A full inhibitor layer of dichlorodimethylsilane (bound by SiMe2Cl2 → SiC2H6Cl* + Cl*) on clean copper (111) surface (1.48 nm² cell, 2.0 molecules per nm²) was studied in optB88-vdW//r2SCAN+rVV10 (remark: r2SCAN+rVV10 missed its lab check on layers' densities and losses; this layer may not form), where its mean ΔE_rxn per molecule equals -0.91 eV. A full inhibitor layer of (dimethylamino)dimethyl(octyl)silane (bound by SiMe2(nOct)(NMe2) → SiC12H28N* + ½ H2) on clean TiN (100) facet (1.78 nm² cell, 1.1 molecules per nm²) was studied in r2SCAN+rVV10 (remark: this method missed its lab check on layers' densities and losses; this layer may not form), where its mean ΔE_rxn per molecule equals -1.31 eV. A full inhibitor layer of aniline (bound by aniline → C6H6N* + ½ H2) on clean tungsten (110) surface (1.48 nm² cell, 2.7 molecules per nm²) was studied in optB88-vdW//r2SCAN+rVV10 (remark: r2SCAN+rVV10 missed its lab check on layers' densities and losses), where its mean ΔE_rxn per molecule equals -2.23 eV. A full inhibitor layer of ethanol (bound by EtOH → C2H5O* + ½ H2) on uncovered cubic TaN(100) in a distorted form (1.54 nm² cell, 7.8 molecules per nm²) was studied in r2SCAN+rVV10 (remark: this method missed its lab check on layers' densities and losses; its electronic state is in doubt), where its mean ΔE_rxn per molecule equals -1.93 eV. A full inhibitor layer of benzenethiol (bound by PhSH → C6H5S* + ½ H2) on clean molybdenum (110) surface (1.54 nm² cell, 2.0 molecules per nm²) was studied in r2SCAN+rVV10 (remark: this method missed its lab check on layers' densities and losses), where its mean ΔE_rxn per molecule equals -4.86 eV. Within ωB97M-V//r2SCAN+rVV10, a full inhibitor layer of aniline (bound by aniline + OH* → C6H6N* + H2O) on OH-covered m-HfO2(-111) (terminal hydroxyls: 2.3 nm⁻², bridging hydroxyls: 2.3 nm⁻²) (1.31 nm² cell, 4.6 molecules per nm²) (remark: r2SCAN+rVV10 missed its lab check on layers' densities and losses; the full layer is unfavourable at 200 °C and 100 Pa) is found to have a mean ΔE_rxn per molecule of 0.12 eV.